Calculated properties

formula	space group	system	theory	remark	result
Mg2Pt5Au	Pbam, #55	neutral Mg vacancy, 32-atom supercell, referenced to the pure elements	r²SCAN	-	formation energy 3.27 eV
Ge2STe	P21/m	(100) surface, 17.3 Å film	LAK	doubtful: the cells may differ in a second way, such as a distortion that only some of them made, so their differences needn't come from the stated change	calculated band gap 1.04 eV
Ti3Pd2PtIn3	P-62m	-	WC	-	net magnetic moment 0.14 μB/atom
InAl3P3As	Cm, #8	(010)-oriented surface, thickness t = 6.0 Å	GW (G0W0@r2SCAN)	-	calculated smallest direct gap 1.794 eV
Pb2Bi2Se5	P-3m1, #164	-	HSE06	-	calculated widest gap near the Fermi level 0.950 eV; calculated gap between filled and empty levels 0.950 eV
Sc4ZnC2Bi	P-6m2	Lu substituting for Sc (site 2 of 2), 1 in 16	HSE06	-	density of states within about 0.4 eV of the Fermi level 0.406 states/eV per atom
Pd2AuAgSn4	P2/m, #10	neutral Au on the Sn site (next to 1 Ag, 2 Au and 3 Pd), 32-atom host supercell	GAM	-	density of states within about 0.4 eV of the Fermi level 0.400 states/eV per atom
Ba2Pd4As3Bi	C222, #21	substitutional Cu impurity at the Pd site (site 2 of 3), substitution level 1/12	PBEsol	-	substitution energy 0.59 eV
L12 TaRh3	Pm-3m, #221	substitutional Zr impurity at the Ta site, substitution level 1/8	PET-OMat-S (machine-learned potential)	-	substitution energy -0.45 eV
MgCdSSe	Cm, #8	neutral Mg vacancy (next to 1 S and 3 Se), 36-atom supercell, referenced to the pure elements	HSE06	doubtful: it includes the strain energy of another functional's geometry	formation energy 5.94 eV
MnIrPtGa	I-4m2, #119	substitutional Al impurity at the Ga site, substitution level 1/8	N12	-	density of states within about 0.4 eV of the Fermi level 0.368 states/eV per atom; net spin moment of the cell 0.060 μB; largest spin moment on one atom 3.446 μB
GeBi2Se4	R-3m, #166	substitutional Mg impurity at the Bi site, substitution level 1/8	r2SCAN+rVV10	-	lattice constant a 4.061 Å; lattice constant c 38.76 Å; mean distance from the doped site to its 6 nearest neighbours 2.793 Å; change in volume per atom -2.507 %
VCo4Al5	P4/mmm	-	r²SCAN	-	lattice constant a 2.802 Å; lattice constant c 15.06 Å; density 5.920 g/cm³; mean distance to the nearest neighbour 2.464 Å; shortest distance between two atoms 2.437 Å
UNi2P2	I4/mmm, #139	-	PBEsol+SOC	-	net magnetic moment 0.23 μB/atom
Pd12Ag3Ge	P4/mmm	neutral Ge-on-Pd antisite (site 2 of 5), 32-atom cell	PBEsol	-	density of states within about 0.4 eV of the Fermi level 0.794 states/eV per atom
Fr3K2AgSb2	R-3m, #166	-	PET-MAD-S 1.6 (machine-learned potential)	-	volume 42.3 Å³/atom